V$_{11}$Pt (No. 71) | HSEsol | density of states within about 0.4 eV of the Fermi energy 0.826 states/eV per atom